Task: estimate the MACE-MPA-0 (machine-learned potential) result for the neutral Nb vacancy (V$_{Nb}$) (site 1 of 3) in ordered Ta$_{0.25}$Nb$_{0.75}$P (P1) (24-atom cell, from the pure elements).
Answer: formation energy 3.07 eV

Task: estimate the MACE-MPA-0 (machine-learned potential) result for the neutral Y vacancy (V$_{Y}$) in YSc$_2$InN$_4$ (I$\bar{4}$m2) (32-atom cell, from the pure elements).
Answer: formation energy 7.47 eV

Task: estimate the PET-OMAD-S (machine-learned potential) result for the neutral Ni vacancy (V$_{Ni}$) (site 1 of 2) in Ni$_3$Sn (Pmmn) (32-atom cell, Sn-rich).
Answer: formation energy 0.56 eV

Q: What does DFT (PBEsol) give for the neutral Ga vacancy (V$_{Ga}$) (next to 2 As and 2 P) in In$_2$Ga$_3$P$_2$As$_3$ (Cm) (30-atom cell, from the pure elements) (remark: doubtful)?
A: The formation energy is 3.50 eV.

Q: What does DFT (PBE) give for a neutral In interstitial in CuIn2O4 (Fd-3m) (28-atom cell, from the pure elements)?
A: The formation energy is -1.62 eV.

Q: What does DFT-LDA give for the neutral Ga vacancy (V$_{Ga}$) (site 3 of 4) in a sheet of In$_2$Ga$_4$SeS$_5$ (36-atom cell, from the pure elements) (remark: doubtful: it includes the strain energy of another functional's geometry)?
A: The formation energy is 2.60 eV.

Q: What does DFT (PBEsol) give for the neutral Si vacancy (V$_{Si}$) (8-fold site) in Sr$_5$Si$_3$ (I4/mcm) (32-atom cell, Si-rich)?
A: The formation energy is 1.58 eV.

Task: estimate the DFT (PBEsol) result for neutral As on the In site (As$_{In}$) in WZ indium(III) arsenide (36-atom cell, As-rich).
Answer: formation energy 1.16 eV